Computed values

1. Ni2In-type FeMnGe (#194): DFT (r2SCAN) partial DOS of Mn 3d states at E_F per eV and Mn atom 0.48, partial DOS of Fe 3d states at E_F per eV and Fe atom 0.63, partial DOS of Ge 4s states at E_F per eV and Ge atom 0.043, partial DOS of Ge 4p states at E_F per eV and Ge atom 0.19
2. PtRhCaSi2 (#119): DFT (r2SCAN) partial DOS of Ca 3d states at E_F per eV and Ca atom 0.30, partial DOS of Rh 4d states at E_F per eV and Rh atom 0.68, partial DOS of Pt 5d states at E_F per eV and Pt atom 0.39, partial DOS of Si 3p states at E_F per eV and Si atom 0.36
3. NiV2Si (#123): DFT (r2SCAN) partial DOS of V 3d states at E_F per eV and V atom 0.73, partial DOS of Ni 3d states at E_F per eV and Ni atom 0.51, partial DOS of Si 3p states at E_F per eV and Si atom 0.14
4. Au6AgY2 (#12): DFT (r2SCAN) partial DOS of Y 4d states at E_F per eV and Y atom 0.85, partial DOS of Ag 4d states at E_F per eV and Ag atom 0.056, partial DOS of Au 5d states at E_F per eV and Au atom 0.058
5. In8Au3La3 (#12): DFT (r2SCAN) partial DOS of La 5d states at E_F per eV and La atom 0.73, partial DOS of La 4f states at E_F per eV and La atom 0.092, partial DOS of Au 5d states at E_F per eV and Au atom 0.094, partial DOS of In 5s states at E_F per eV and In atom 0.072, partial DOS of In 5p states at E_F per eV and In atom 0.23
6. WTi2Mg (#123): DFT (r2SCAN) partial DOS of Ti 3d states at E_F per eV and Ti atom 1.14, partial DOS of W 5d states at E_F per eV and W atom 0.50
7. Zn4AuAg (#12): DFT (r2SCAN) partial DOS of Ag 4d states at E_F per eV and Ag atom 0.026, partial DOS of Au 5d states at E_F per eV and Au atom 0.045, partial DOS of Zn 3d states at E_F per eV and Zn atom 0.005
8. Al6AuLa2Ge4 (#166): DFT (r2SCAN) partial DOS of La 5d states at E_F per eV and La atom 0.63, partial DOS of La 4f states at E_F per eV and La atom 0.084, partial DOS of Au 5d states at E_F per eV and Au atom 0.023, partial DOS of Al 3p states at E_F per eV and Al atom 0.11, partial DOS of Ge 4s states at E_F per eV and Ge atom 0.023, partial DOS of Ge 4p states at E_F per eV and Ge atom 0.13
9. CuNi (#62): DFT (r2SCAN) partial DOS of Ni 3d states at E_F per eV and Ni atom 1.94, partial DOS of Cu 3d states at E_F per eV and Cu atom 0.24
10. Mo3VSe8 (#187): r2SCAN+rVV10 partial DOS of V 3d states at E_F per eV and V atom 0.31, partial DOS of Mo 4d states at E_F per eV and Mo atom 0.033, partial DOS of Se 4p states at E_F per eV and Se atom 0.013
11. Ga4Ta5 (#193): DFT (r2SCAN) partial DOS of Ta 5d states at E_F per eV and Ta atom 0.40, partial DOS of Ga 4s states at E_F per eV and Ga atom 0.011, partial DOS of Ga 4p states at E_F per eV and Ga atom 0.095
12. Rh4Ge3As (#6): DFT (r2SCAN) partial DOS of Rh 4d states at E_F per eV and Rh atom 0.31, partial DOS of Ge 4s states at E_F per eV and Ge atom 0.027, partial DOS of Ge 4p states at E_F per eV and Ge atom 0.19, partial DOS of As 4s states at E_F per eV and As atom 0.024, partial DOS of As 4p states at E_F per eV and As atom 0.18
13. Mn8La7CaO24 (#6): r2SCAN+U partial DOS of Ca 3d states at E_F per eV and Ca atom 0.004, partial DOS of La 5d states at E_F per eV and La atom 0.007, partial DOS of La 4f states at E_F per eV and La atom 0.003, partial DOS of Mn 3d states at E_F per eV and Mn atom 0.24, partial DOS of O 2p states at E_F per eV and O atom 0.066
14. Al3InAu4Ba2 (#115): DFT (r2SCAN) partial DOS of Ba 5d states at E_F per eV and Ba atom 0.77, partial DOS of Au 5d states at E_F per eV and Au atom 0.097, partial DOS of In 5s states at E_F per eV and In atom 0.033, partial DOS of In 5p states at E_F per eV and In atom 0.61, partial DOS of Al 3p states at E_F per eV and Al atom 0.79
15. Cu4Mg (#87): DFT (r2SCAN) partial DOS of Cu 3d states at E_F per eV and Cu atom 0.081
16. AlRu4Zr5 (#123): DFT (r2SCAN) partial DOS of Zr 4d states at E_F per eV and Zr atom 0.48, partial DOS of Ru 4d states at E_F per eV and Ru atom 0.44, partial DOS of Al 3p states at E_F per eV and Al atom 0.10
17. Zr10GeSb6 (#162): DFT (r2SCAN) partial DOS of Zr 4d states at E_F per eV and Zr atom 0.86, partial DOS of Ge 4s states at E_F per eV and Ge atom 0.012, partial DOS of Ge 4p states at E_F per eV and Ge atom 0.045, partial DOS of Sb 5s states at E_F per eV and Sb atom 0.009, partial DOS of Sb 5p states at E_F per eV and Sb atom 0.092
18. Cr3AgO9 (#20): r2SCAN+U partial DOS of Ag 4d states at E_F per eV and Ag atom 0.11, partial DOS of Cr 3d states at E_F per eV and Cr atom 0.42, partial DOS of O 2p states at E_F per eV and O atom 0.10
19. Mn2Zr (#194): DFT (r2SCAN) partial DOS of Zr 4d states at E_F per eV and Zr atom 0.48, partial DOS of Mn 3d states at E_F per eV and Mn atom 0.31
20. Pt3Ti2Mg2 (#160): DFT (r2SCAN) partial DOS of Ti 3d states at E_F per eV and Ti atom 0.051, partial DOS of Pt 5d states at E_F per eV and Pt atom 0.014
21. Ta5Ti5Ge6 (#38): DFT (r2SCAN) partial DOS of Ti 3d states at E_F per eV and Ti atom 1.05, partial DOS of Ta 5d states at E_F per eV and Ta atom 0.82, partial DOS of Ge 4s states at E_F per eV and Ge atom 0.020, partial DOS of Ge 4p states at E_F per eV and Ge atom 0.098
22. FeCu2Zn8 (C2/m): DFT (r2SCAN) partial DOS of Fe 3d states at E_F per eV and Fe atom 0.66, partial DOS of Cu 3d states at E_F per eV and Cu atom 0.055, partial DOS of Zn 3d states at E_F per eV and Zn atom 0.006
23. Y2Al (I4/mmm): DFT (r2SCAN) partial DOS of Y 4d states at E_F per eV and Y atom 0.86, partial DOS of Al 3p states at E_F per eV and Al atom 0.26
24. InAgZr (#194): DFT (r2SCAN) partial DOS of Zr 4d states at E_F per eV and Zr atom 1.51, partial DOS of Ag 4d states at E_F per eV and Ag atom 0.12, partial DOS of In 5s states at E_F per eV and In atom 0.018, partial DOS of In 5p states at E_F per eV and In atom 0.44